Simulation summary

When rhombohedral CsNiSe<sub>2</sub>O<sub>8</sub> (R-3, no. 148) is calculated with r2SCAN+U, the hole mass (in the ab plane) is 11 m_e and the hole mass (along c) is 34 m_e.

When monoclinic Rb<sub>2</sub>TeSe<sub>4</sub> (C2/m, no. 12) is calculated with r2SCAN+rVV10, the mean Bader charge (Rb) is 0.80 e, the mean Bader charge (Te) is 0.33 e and the mean Bader charge (Se) is -0.48 e.

We ran r2SCAN+rVV10 on trigonal La<sub>3</sub>TeI<sub>7</sub> (P3m1, no. 156) and found that its calculated least direct gap is 2.68 eV and its calculated band gap with spin-orbit coupling is 2.47 eV.

We ran r2SCAN meta-GGA on orthorhombic Ir<sub>2</sub>Rh<sub>2</sub>CoCa<sub>2</sub>B<sub>4</sub> (Fmmm, no. 69) and found that its colour CIELAB (L*) is 75, its colour CIELAB (a*) is 1, its colour CIELAB (b*) is 3 and its colour CIELAB (C*) is 3.

When Rb2NaUTe4 (P2/m) is calculated with r2SCAN+rVV10, the electron mass (along b) is 1.2 m_e and the electron mass (at 2° from the normal to the bc plane) is 23 m_e.

When CaAu2Al (Pnma) is calculated with r2SCAN meta-GGA, the energy of formation is -0.74 eV per atom.

We ran HSE06 hybrid DFT on monoclinic Ti<sub>2</sub>FrBr<sub>7</sub> (P2<sub>1</sub>/m, no. 11) and found that its sizes of the largest moments within atomic spheres (Ti) is 0.83 μB.

When rhombohedral Pt<sub>3</sub>Pd<sub>3</sub>Mn (R-3, no. 148) is calculated with r2SCAN meta-GGA, the mean Bader basin volume (Mn) is 10.2 Å³, the mean Bader basin volume (Pd) is 14.8 Å³ and the mean Bader basin volume (Pt) is 16.8 Å³.